At the PBEsol level, Ge2BiSbSe5 (space group Cm) (remark: doubtful: the cell and its end members may not have kept one structure) shows an E_mix (ref. Ge2Bi2Se5 and Ge2Sb2Se5, both Cm) of 1.556 meV per atom.